1. amorphous InGaZnO4, In atom (bonded to 5 O; to 6 O without the defect; 2.45 Å from the defect) at an O vacancy (charge +2; the missing O was bonded to 2 In, 1 Ga and 1 Zn; nearest metals In at 2.3 Å, Zn at 2.4 Å, In at 2.5 Å, Ga at 2.8 Å and Zn at 3.3 Å): HSE06 on r2SCAN geometries (remark: such values missed their lab check, which had only other elements; a learned potential made the glass) ¹¹⁵In nuclear quadrupole coupling constant (C_Q) 252 MHz
2. S-for-Pd substitution in suspended single-layer penta-PdS2: dielectric-dependent range-separated hybrid r2SCAN (remark: such values missed their lab check) (0/+) defect level above the top of the valence band 0.29 eV, (0/+) defect level below the bottom of the conduction band 2.47 eV, Fermi-level position of the +1/0 charge-state transition, with the vacuum level as zero -6.24 eV
3. F/NH-terminated amorphous Si3N4 (4.3 F nm⁻², 4.3 NH nm⁻²), reaction HfCl4 → HfCl3* + Cl* (opening one of the surface's Si-N bonds), surface cell area 1.16 nm²: optB88-vdW//r2SCAN+rVV10 (remark: r2SCAN+rVV10 missed its lab check on barriers; its edge-sharing tetrahedra may be unusually reactive; one patch of a glass that a learned potential made; the saddle covers only part of the step; the slab has a lower form) activation barrier from the adsorbed state 1.18 eV, apparent activation energy relative to the separated reactants 0.19 eV
4. aqueous cleavage of the Zn-O bond of Zn(OH)(H2O)2-OIn(OH)2(H2O) (a cluster model of an oxide of In, Ga, Zn or Sn, such as IGZO or ITO) by oxalic acid, microsolvated by 3 extra waters, 1 mol/L etchant, metal binds the entering ligand first: ωB97M-V/C-PCM//B3LYP-D4 (remark: this method missed its lab check; the change with temperature is unreliable; rough, as its top isn't a saddle; the metal has fewer neighbors than in many solids, so may react far more easily than its film; the metal may hold too few waters; ωB97M-V's barriers on metals are below measured ones; forms with a further bridge, which can be much lower, were left out) log10 of the Eyring rate constant per bond (s⁻¹) at 80 °C and 1 M etchant 4.7